Simulation summary

rev-vdW-DF2 gives RuF5 adsorbed on Ru/Si-terminated CsCl-type RuSi(110) precovered with 14.4 Si per nm² (0.97 nm² cell) (remark: this method missed its lab check on clean surfaces; an adsorbed state may be short-lived; it may split as it lands) an energy of adsorption (negative = exothermic) of -5.27 eV.
DFT-r2SCAN predicts that the N$_\text{O}$–N$_\text{O}$ pair in hafnon (hafnium(IV) silicate) (lowest-energy configuration for each charge state) (remark: not checked against measurements) has a V$_{rel}$ (q = 0) of 1.7 Å^3, a biaxial strain coefficient of the formation energy, (001) plane, tensile strain positive, charge state q = 0 of 34 meV/%, a lowest slope of formation energy vs. tensile strain among defect orientations, uniaxial stress along [100], charge 0 of -11 meV/% and a maximum ∂E$_{form}$/∂ε over orientations, uniaxial tension along [100] with lateral relaxation, charge state 0 of 44 meV/%.
HSE06-D3(BJ)//r²SCAN+rVV10 gives the etch reaction PdCl2(s) + en(g) → PdCl2(en)(g) (en = ethylenediamine) of PdCl$_{2}$ (bulk) [Pnnm] (remark: only r2SCAN+rVV10 has a lab check's verdict) an overall reaction energy, normalized per atom removed of -0.05 eV.
RPBE//r²SCAN+rVV10 predicts that the reaction Sn(NMe2)3* + F* + Ga(NMe2)3(g) → Sn(NMe2)4* + GaF(NMe2)2(g) at a top Sn atom (originally bonded to 6 F) on SnF4(001) (1.65 nm² cell) (remark: not checked against measurements; a state may be metastable) has a ligand-uptake reaction energy of 0.27 eV.
RPBE on rescaled r²SCAN geometries gives the V_N–P complex in cubic titanium(III) nitride [Fm$\bar{3}$m] (relative to the defect-free crystal, P adjacent to 6 Ti, PH$_{3}$ as P source and H$_{2}$ as by-product, pure N as reservoir for the removed N) (remark: not checked against measurements) a heat of solution without zero-point correction of 3.79 eV and a solution energy including r2SCAN zero-point energy of 3.65 eV.
r²SCAN molecular dynamics gives the recoil ejection of Ir from the surface of bare Ir(111) surface (kick 25° from the outward normal at a random open azimuth to the outermost Ir, which has 9 Ir–Ir bonds to the surface, 0.76 nm² cell at 0 K) (remark: not checked against measurements) an estimated residual outward kinetic energy of Ir after escape, for a recoil energy of 12.25 eV of 0.10 eV, an estimated residual outward kinetic energy of Ir after escape, for a recoil energy of 12.92 eV of 0.67 eV and an estimated residual outward kinetic energy of Ir after escape, for a recoil energy of 14.15 eV of 1.78 eV.
RPBE//rev-vdW-DF2 gives the reaction N2H4* → NH2NH* + H* on Ru(0001) precovered with 3.1 Me-amd per nm² (1.59 nm² cell, Me-amd: N,N'-dimethylacetamidinate) (remark: the reactant is unbound in this method, so this means little) an energy barrier for the surface reaction from the adsorbed initial state of 0.91 eV.
binary-encounter-Bethe (BEB) theory on Hartree-Fock orbitals with an ωB97M-V threshold predicts that gaseous GeHBr (name: bromogermylene) (remark: this method missed its lab check) has a maximum of the total ionization cross section σ$_{ion}$(E) for electron collisions of 8.42 Å².
transition-state theory on r²SCAN+rVV10 predicts that the etch step (*Ge)2(*SiH)Ge• + C2F6(g) → (*Ge)2(*SiH)GeF + CF3(CF2)(g) (the dangling bond taking F from C2F6) on Si$_{0.5}$Ge$_{0.5}$(100)-(2×1):H (one H per dimer atom) (in-plane cell area of 1.22 nm²) (remark: this method missed its lab check on barriers; one random arrangement of the alloy; semilocal DFT tends to lower or remove radicals' barriers) has a log10 of the forward rate per vacant site (s⁻¹) from the gas at a reactant partial pressure of 1 Torr and 25 °C of -15.6, a log10 of the forward rate per vacant site (s⁻¹) from the gas at a reactant partial pressure of 1 Torr and 250 °C of -7.8, a log10 of the forward rate per vacant site (s⁻¹) from the gas at a reactant partial pressure of 1 Torr and 600 °C of -3.4, a common logarithm of the rate coefficient in s⁻¹ for crossing the barrier from the adsorbed state at 25 °C of -8.0, a common logarithm of the rate coefficient in s⁻¹ for crossing the barrier from the adsorbed state at 250 °C of 1.1 and a common logarithm of the rate coefficient in s⁻¹ for crossing the barrier from the adsorbed state at 600 °C of 6.0.
RPBE on r²SCAN geometries predicts that Mn hopping between interstitial positions in hexagonal titanium carbosilicide [P6$_{3}$/mmc] (remark: not checked against measurements) has an activation energy for migration within the (001) plane of 0.71 eV, an upper bound on the 3D migration barrier of 5.57 eV and a transition-state solution energy of Mn, highest saddle, vs. elemental bulk Mn of 1.97 eV.
HSE06-D3(BJ)//r²SCAN+rVV10 with a ωB97M-V cluster correction gives the etch step (*O)3Si(OSi(CH3)3) + HCl(g) → (*O)3SiCl + Si(CH3)3(OH)(g) (HCl replacing OSi(CH3)3) on amorphous SiO2 with 2.1 OSiMe3 and 2.1 OH per nm² (at the Si that starts bonded to O at 1.59, O at 1.61, O at 1.65 and O at 1.65 Å, whose 1.59 Å bond breaks, 1.45 nm² cell) (remark: r2SCAN+rVV10 missed its lab check on barriers; a higher saddle may lie on the way; one patch of a glass that a learned potential made; one site of one small amorphous model; the saddle covers only a later part of the step; the saddle covers only part of the step) a backward activation energy E$_{a}$,b (adsorbed products as reference) of 0.84 eV.
r²SCAN+rVV10 predicts that the reaction Zn-O + H2 → Zn-H + H-O of one molecule with one Zn-O bond in amorphous phase of Zn$_{2}$SiO$_{4}$ (via the lowest-energy TS located among the bonds studied) (remark: barely checked against measurements; a learned potential made the glass; probably about 0.2 eV too low, to judge by coupled cluster on molecules; the search is unsure in glasses with a metal; reducing the cations instead may be far more favourable; the attacked bond doesn't fully break; a higher saddle may lie on the way) has an E$_{a}$ (from the molecule's lowest state next to the bond) of 0.28 eV.